Simulation summary

According to hybrid DFT (HSE06), LiScBr4 [P2/m] has a calculated lowest direct bandgap of 3.63 eV.

At the hybrid DFT (HSE06) level, wurtzite zinc oxide [P63mc] shows a calculated lowest direct bandgap of 2.52 eV. In experiments on it, the band gap is 3.4 eV (0 K).

According to hybrid DFT (HSE06), Ca2PI [R-3m] has a calculated lowest direct bandgap of 2.68 eV and a calculated Eg^SOC of 2.31 eV.

At the hybrid DFT (HSE06) level, InGa2Te3 [C2/m] shows a calculated lowest direct bandgap of 1.63 eV and a calculated Eg^SOC of 1.55 eV.